First-principles data

[r2SCAN] monoclinic Sr2NiRh [P21/m]: ΔHf = -0.1 eV per atom
[r²SCAN+rVV10] Mg2ZnP2 [P3m1]: ΔHf = -0.6 eV per atom
[r2SCAN] cubic LiTl2GaF6 [Fm-3m]: ΔHf = -2.6 eV per atom
[r²SCAN+D4] C4H6O3N2 [P212121]: ΔHf = -0.3 eV per atom
[r2SCAN] trigonal Zr3Co8In [P3m1]: ΔHf = -0.2 eV per atom
[r2SCAN] cubic Co9Se8 [Fm-3m]: ΔHf = -0.2 eV per atom; vs expt.: formation enthalpy = -617.6 kJ/mol (298.15 K, direct synthesis calorimetry)
[r2SCAN] tetragonal Li2CaSiO4 (lithium calcium orthosilicate) [I-42m]: ΔHf = -2.9 eV per atom
[r²SCAN+U] Cu5Cr2O10 [P-1]: ΔHf = -1.2 eV per atom